Calculated properties

Calculations on WCl5 on (2×1) Si0.5Ge0.5(100) with the dimer dangling bonds saturated by chlorine, one Cl per dimer atom (molecular adsorbate, areal density 0.82 nm⁻²) with r2SCAN+rVV10 (remark: one random arrangement of the alloy) yield a shortest nonbonded distance from adsorbate W to surface Cl of 4.00 Å and a largest change in W-Cl bond length on adsorption of -0.009 Å.
Calculations on F on O's site next to In on Hf's site in monoclinic HfO2 (P21/c) (charge -1, spin 1/2, on the O site with 3 Hf at a mean 2.08 Å, about C1 symmetry, nucleus: O with 3 Hf at 2.07 to 2.19 Å and 1 In at 2.41 Å, 2.41 Å from the atom with the most spin) with HSE06 hybrid DFT (remark: this charge is never the stable one) yield a principal ¹⁷O hyperfine value (smallest in size) of -74.0 MHz, a principal ¹⁷O hyperfine value (middle in size) of -74.7 MHz, a principal ¹⁷O hyperfine value (largest in size) of -84.6 MHz and a core-polarization part of the isotropic ¹⁷O hyperfine coupling of 1.15 MHz.
With LAK ΔSCF on r2SCAN geometries, we obtain for an O atom (of a hydroxyl; neighbours Ga at 1.97 Å (which has 4 O), In at 2.34 Å (5 O), In at 2.64 Å (6 O); H at 0.986 Å; 0.99 Å from the defect) at an O vacancy holding two H (charge +2; as one H on metal and a hydroxyl; the missing O was bonded to 2 In and 2 Ga; nearest metals Ga at 1.8 Å, In at 2.4 Å, Ga at 2.4 Å, In at 2.4 Å and Ga at 3.4 Å) in a-In-Ga-O (cation ratio In:Ga = 3:1) (remark: a learned potential made the glass; without the cell's charged background, about 0.2 eV higher per unit of positive charge) a core-level O 1s binding-energy shift (relative to its element's mean in the defect-free film) of 2.09 eV.
Calculations on an O atom (bonded to 3 In and 1 Zn; 3.42 Å from the defect) at interstitial H (charge +1; as a hydroxyl; nearest metals Zn at 2.4 Å, In at 2.6 Å, In at 2.7 Å, In at 2.8 Å and Zn at 2.8 Å) in a-In-Zn-O (cation ratio In:Zn = 5:1) with HSE06 on r2SCAN geometries (remark: such values missed their lab check; a learned potential made the glass) yield a quadrupole coupling C_Q of ¹⁷O of -0.84 MHz.
Calculations on initially bare a-Al2O3 with 9.9 HBr adsorbed per nm² (cell area 1.11 nm²) with r2SCAN+rVV10 (remark: a rebuilt layer, which a real surface needn't reach; from a provisional projection; one patch of a glass that a learned potential made) yield a mean ICOHP of the intact back bonds to Al before the modification (surface O bonded to 1 H of the added atoms) of -6.14 eV and a mean ICOHP of the intact back bonds to Al after the modification (surface O bonded to 1 H of the added atoms) of -5.34 eV.
Calculations on an unsupported 6-cation-layer (001) slab cleaved from ferroelectric o-Hf0.5Zr0.5O2 (Pca21) (polar axis c, Hf and Zr in alternating planes, 1×2 cell, with 2 OH⁻ on the positive face and 2 H⁺ on the negative face, doped with 1 Zn for Hf and 1 O vacancy per 53 Å² cell, dopants in the outermost cation layer at the positive face) with PBEsol on r2SCAN+rVV10 geometries (remark: not checked against measurements; the doped film is only metastable) yield a solution energy (taking up wurtzite ZnO and giving off monoclinic HfO2) of 0.363 eV per Zn.
With binary-encounter-Bethe (BEB) theory on G0W0 levels//ωB97X-D3(BJ), we obtain for gaseous O3 (name: ozone) (remark: this method missed its lab check; spin-contaminated) a peak total electron-impact ionization cross section of 4.44 Å².
With PBEsol ΔSCF on r2SCAN+rVV10 geometries, we obtain for an N atom (in C11H25HfN3; bonded to H, 2 C and Hf; donating an H bond to O; N-C 1.47 to 1.48 Å, N-Hf 2.31 Å) of reacted HfCp(NMe2)3 (turned into C11H25HfN3 (with H2 from the slab, on O)) on α-quartz SiO2(0001) with a geminal silanol density of 9.7 nm⁻² (surface coverage 0.70 nm⁻²) (remark: not checked against measurements; other products may be lower) a core-level N 1s binding-energy shift (relative to N bonded to 2 C and Hf in gaseous HfCp(NMe2)3, a mean over 3 such atoms) of 2.32 eV.
With PBEsol ΔSCF on r2SCAN+rVV10 geometries, we obtain for a Cl atom (in AlCl2; bonded to Al, and to W of the surface) of the adsorbed product of the step AlCl3 → AlCl2* + Cl* on bare W(110) (coverage 0.88 per nm²) (remark: its lab check passed, but had no case like this; the product may have lower forms) a core-level Cl 2p3/2 binding energy (from the Fermi level, calibrated to one measured line) of 198.62 eV.
Calculations on an Au atom occupying a Zn lattice site in zinc-blende ZnSe (M_tot = 1 μ_B at q = 0, M_tot = 0 μ_B at q = -1) with DD-r2SCAN + one-dimensional multiphonon theory with HSE06 coupling (remark: from an extrapolated curve; other routes probably dominate; such values missed their lab check badly, and real capture can be far faster) yield a direct multiphonon capture cross-section at 300 K (hole capture at charge -1) of 9.6e-21 cm².
Calculations on Y,H-codoped t-HfO2 (P42/nmc) with 3.12% Y on the cation sublattice and 1.56% H on the anion sublattice (0 GPa, Hf31YO63H quasirandom supercell, single configuration) with HSE06 hybrid DFT (remark: not checked against measurements; the tetragonal cell is distorted, and is tetragonal only on average) yield a computed band gap (counting any defect levels) of 6.22 eV.
Calculations on an O atom (neighbours Zn at 2.00 Å (which has 3 O), Zn at 2.10 Å (4 O), In at 2.10 Å (4 O), In at 2.35 Å (5 O); 2.47 Å from the defect) at an O vacancy holding two H (charge 0; as two H on metals; the missing O was bonded to 1 In, 1 Ga and 1 Zn; nearest metals Ga at 1.8 Å, Zn at 1.9 Å, In at 2.2 Å, Ga at 3.2 Å and Ga at 3.5 Å) in amorphous multicomponent oxide with In, Ga and Zn cations in a mole ratio of 3:2:1 with LAK ΔSCF on r2SCAN geometries (remark: not checked against measurements; a learned potential made the glass) yield a core-level O 1s binding-energy shift (relative to its element's mean in the defect-free film) of 0.12 eV.